Formula; Case; Method; Remark; Result
Si-I; Ge_Si–N_i pair, charge -1, C1 symmetry, local vibrational mode: the 2nd highest of 2; HSE06 at r2SCAN's lattice; -; harmonic vibrational frequency (64-site supercell, single k-point) 694 cm^-1
a-SiO2 surface at a coverage of 4.1 OH/nm²; "band of the rock of CH3 bonded to Si (mixed with the antisymmetric Si-C stretch of CH3 bonded to Si; the 3rd highest in wavenumber of 3 such; one mode per cell) at the reacting site before the step O-H* + O-SiMe2(NMe2)* → (O)2SiMe2* + HNMe2 (earlier: SiMe2(NMe2)2 binds at O-H and loses NMe2 as HNMe2), cell covering 1.5 square nanometres"; r2SCAN+rVV10; "such values missed their lab check in r2SCAN+rVV10; one small patch, and a learned potential made the glass"; "harm. freq. 689 cm^-1; vibrational wavenumber in the harmonic approximation with hydrogen exchanged for deuterium 553 cm^-1"